First-principles data

We ran GGA-PBEsol on Al1 Ga1 In2 S6 (space group P1) and found that its lowest Γ-point phonon frequency excluding acoustic modes (imaginary reported as negative) is 51.93 cm^-1, its ⟨ε_∞⟩ is 6.194 and its isotropically averaged refractive index n(λ → ∞) is 2.489.